Sc2TeS2 [Immm] was studied in strained cells' stresses (r²SCAN+rVV10), where its longitudinal elastic modulus (AMSET input) equals 102 GPa.
wolframite-type ScTaO4 [P2/c, No. 13] was studied in strained cells' stresses (r²SCAN), where its longitudinal elastic modulus (AMSET input) equals 298 GPa.
Within strained cells' stresses (r²SCAN+rVV10), monoclinic bismuth scandium selenide Bi3ScSe6 [P2_1/m, No. 11] is found to have a longitudinal elastic modulus (AMSET input) of 55 GPa.
cubic scandium carbide Sc4C3 [I-43d, No. 220] was studied in strained cells' stresses (r²SCAN+rVV10), where its longitudinal elastic modulus (AMSET input) equals 221 GPa.
hexagonal BaZn(CO3)F2 [P6_3/m, No. 176] was studied in strained cells' stresses (r²SCAN), where its longitudinal elastic modulus (AMSET input) equals 117 GPa.
Within strained cells' stresses (r²SCAN), cubic SrPo [Fm-3m, No. 225] is found to have a longitudinal elastic modulus (AMSET input) of 57 GPa.
Within strained cells' stresses (r²SCAN+rVV10), TlSe-type TlInTe2 is found to have a longitudinal elastic modulus (AMSET input) of 48 GPa.
half-Heusler TiPdSn was studied in strained cells' stresses (r²SCAN), where its longitudinal elastic modulus (AMSET input) equals 202 GPa.